LDA on r2SCAN+rVV10 geometries run on a shorted capacitor of polar (Pca21) Hf0.5Zr0.5O2 (001) between W(111) electrodes, 8 cation planes thick, ordered alloy, bcc W strained to fit the film, abrupt single-domain model, polarization counted from cubic fluorite (remark: the same calculation in r2SCAN+rVV10 missed its lab check; the electrode is strained by up to 6.7%; includes any change in the interface's bonding) finished: change in the electron barrier on polarization switching (pointing away from the electrode minus toward it) = -0.58 eV
TASK on r2SCAN+rVV10 geometries run on a shorted capacitor of tetragonal (P4mm) PbTiO3 (001) between Pt(001) electrodes, 17 cation planes thick, ending in TiO2, fcc Pt strained to fit the film, abrupt single-domain model, with Zr in place of all the outermost cations at its top interface, at the top electrode (remark: the same calculation in r2SCAN+rVV10 missed its lab check; a band edge is near the Fermi level in r2SCAN+rVV10, so carriers may spill into the film; includes any change in the interface's bonding) finished: change in the electron barrier on polarization switching (pointing away from the electrode minus toward it) = -1.38 eV